hybrid DFT (HSE06) run on HfZrO4 (Pc), W on Hf's site next to a vacancy of Hf, polar orthorhombic phase, Hf and Zr in alternate (001) planes, charge -1, spin 1/2, about C1 symmetry, nucleus: Hf with 7 O at 2.02 to 2.29 Å, 3.26 Å from the atom with the most spin (remark: this charge is never the stable one) finished: spin-up minus spin-down electron count in the atom's Voronoi cell = -0.002 electrons, integrated d spin density inside the atomic PAW sphere = -0.002 electrons
r2SCAN on HSE06 geometries run on monoclinic hafnia (P21/c), defect pair of a Ta atom occupying a Hf lattice site and a Ba atom occupying a Hf lattice site, charge 0, spin 1/2, about C1 symmetry, nucleus: Hf with 7 O at 2.03 to 2.23 Å, 2.16 Å from the atom with the most spin (remark: this charge is never the stable one) finished: spin-up minus spin-down electron count in the atom's Voronoi cell = -0.007 electrons
DD-PBE0 on HSE06 geometries run on monoclinic zirconium dioxide, defect pair of interstitial O and a Nb atom occupying a Zr lattice site, charge -2, spin 1/2, about C1 symmetry, nucleus: Zr with 7 O at 2.05 to 2.38 Å, 3.42 Å from the atom with the most spin finished: spin-up minus spin-down electron count in the atom's Voronoi cell = 0.004 electrons
r2SCAN on HSE06 geometries run on zincblende gallium phosphide, defect pair of a H interstitial and a Zn atom occupying a Ga lattice site, charge -1, spin 1/2, about Cs symmetry, nucleus: P with 4 Ga at 2.36 to 2.38 Å, 2.38 Å from the atom with the most spin (remark: this charge is never the stable one) finished: spin-up minus spin-down electron count in the atom's Voronoi cell = 0.055 electrons
DD-PBE0 on HSE06 geometries run on zircon-type hafnium silicate, Ti atom occupying a Hf lattice site, charge +1, spin 1/2, about C1 symmetry, nucleus: Ti with 7 O at 1.93 to 2.23 Å, part of the defect, 2.82 Å from the atom with the most spin finished: spin-up minus spin-down electron count in the atom's Voronoi cell = -0.007 electrons
r2SCAN on HSE06 geometries run on wurtzite gallium nitride (P63mc), defect pair of interstitial N and a Sc atom occupying a Ga lattice site, charge +1, spin 1, about Cs symmetry, nucleus: Sc with 6 N at 2.03 to 2.64 Å, part of the defect, 2.12 Å from the atom with the most spin finished: spin-up minus spin-down electron count in the atom's Voronoi cell = 0.062 electrons
DD-PBE0 on HSE06 geometries run on alpha-aluminum oxide (R-3c), defect pair of a La atom occupying an Al lattice site and a Hf atom occupying an Al lattice site, charge +2, spin 1/2, about C1 symmetry, nucleus: Hf with 6 O at 1.99 to 2.08 Å, part of the defect, 5.39 Å from the atom with the most spin finished: spin-up minus spin-down electron count in the atom's Voronoi cell = 0.000 electrons
r2SCAN on HSE06 geometries run on cubic diamond (carbon), defect pair of a S substitutional and a S substitutional, charge +1, spin 1/2, about C2h symmetry, nucleus: C with 4 C at 1.51 to 1.56 Å, 2.56 Å from the atom with the most spin, mean of 4 alike finished: spin-up minus spin-down electron count in the atom's Voronoi cell = 0.013 electrons
r2SCAN on HSE06 geometries run on hexagonal lanthana (P-3m1), defect pair of an O monovacancy and a Hf atom occupying a La lattice site, charge -2, spin 3/2, on the O site with 4 La at a mean 2.39 Å, about C3v symmetry, nucleus: La with 7 O at 2.36 to 2.80 Å, 3.69 Å from the atom with the most spin (remark: the ground state is unsure) finished: spin-up minus spin-down electron count in the atom's Voronoi cell = 0.154 electrons
hybrid DFT (HSE06) run on diamond cubic Si (Fd-3m), Ga on Si's site next to Pt on Si's site, charge 0, spin 1/2, about Cs symmetry, nucleus: Si with 4 Si at 2.35 to 2.36 Å, 5.88 Å from the atom with the most spin, mean of 2 alike finished: spin-up minus spin-down electron count in the atom's Voronoi cell = 0.029 electrons, net s-electron spin within the atom's projector augmented-wave sphere = 0.003 electrons, Np↑ − Np↓ in the atom's PAW sphere = 0.011 electrons, integrated d spin density inside the atomic PAW sphere = 0.001 electrons
r2SCAN on HSE06 geometries run on bixbyite yttria, Cu atom occupying an Y lattice site, charge +1, spin 1/2, on the Y site with 6 O at a mean 2.28 Å, about C1 symmetry, nucleus: Cu with 4 O at 1.86 to 1.91 Å, part of the defect, 3.23 Å from the atom with the most spin finished: spin-up minus spin-down electron count in the atom's Voronoi cell = 0.004 electrons
hybrid DFT (HSE06) run on 3C-SiC (F-43m), C on Si's site next to C on Si's site, 3C polytype, charge +1, spin 1/2, about Cs symmetry, nucleus: Si with 4 C at 1.88 to 1.92 Å, 4.3 Å from the atom with the most spin finished: spin-up minus spin-down electron count in the atom's Voronoi cell = 0.011 electrons, net s-electron spin within the atom's projector augmented-wave sphere = 0.002 electrons, Np↑ − Np↓ in the atom's PAW sphere = 0.005 electrons, integrated d spin density inside the atomic PAW sphere = 0.001 electrons
r2SCAN on HSE06 geometries run on 2H-aluminum nitride, defect pair of a Zn atom occupying an Al lattice site and a Hf atom occupying an Al lattice site, charge -1, spin 1/2, about Cs symmetry, nucleus: N with 4 Al at 1.87 to 1.90 Å, 3.66 Å from the atom with the most spin, mean of 2 alike finished: spin-up minus spin-down electron count in the atom's Voronoi cell = 0.037 electrons
DD-PBE0 on HSE06 geometries run on rutile TiO2 (P42/mnm), Cr on Ti's site, charge -1, spin 3/2, about D2h symmetry, nucleus: Ti with 6 O at 1.89 to 2.00 Å, 2.91 Å from the atom with the most spin, mean of 2 alike finished: spin-up minus spin-down electron count in the atom's Voronoi cell = 0.012 electrons
PBEsol on HSE06 geometries run on Si2N2O (disilicon dinitride oxide) (Cmc21), vanadium atom occupying a Si lattice site, charge -1, spin 1, about C1 symmetry, nucleus: Si with 1 O at 1.64 Å and 3 N at 1.67 to 1.74 Å, 3.2 Å from the atom with the most spin finished: spin-up minus spin-down electron count in the atom's Voronoi cell = 0.012 electrons
r2SCAN on HSE06 geometries run on wurtzite ZnO (P63mc), Re on Zn's site, charge +3, spin 1, about C3v symmetry, nucleus: Re with 5 O at 1.86 to 2.10 Å, part of the defect and with the most spin finished: spin-up minus spin-down electron count in the atom's Voronoi cell = 1.426 electrons